Task: estimate the hybrid DFT (HSE06) result for Ca2ZnNSb (P21/m).
Answer: smallest first-neighbour distance of antimony 2.574 Å and longest Sb bond length in the first coordination shell 2.574 Å

Q: What does DFT (r2SCAN) give for rhombohedral Sb2 Te3 (R-3c) (+2% uniaxial strain along [1-100]) (remark: doubtful: the cells may differ in a second way, such as a distortion that only some of them made, so their differences needn't come from the stated change)?
A: The smallest first-neighbour distance of antimony is 2.908 Å.

Task: estimate the hybrid DFT (HSE06) result for monoclinic Al2 As3 B4 P1 Sb2 (Cm).
Answer: smallest first-neighbour distance of antimony 2.244 Å and longest Sb bond length in the first coordination shell 2.277 Å

Task: estimate the hybrid DFT (HSE06) result for monoclinic Al1 Ga1 In1 Sb3 (Cm).
Answer: smallest first-neighbour distance of antimony 2.659 Å and longest Sb bond length in the first coordination shell 2.831 Å